Simulation summary

Compound	Symmetry	Method	Volume per atom [Å^3/atom]
Nb₈B₄Sn₂SeS	Imm2, No. 44	PBEsol	15.2
SnPbTi₄	Amm2, No. 38	PET-OMAD-S (machine-learned potential)	18.2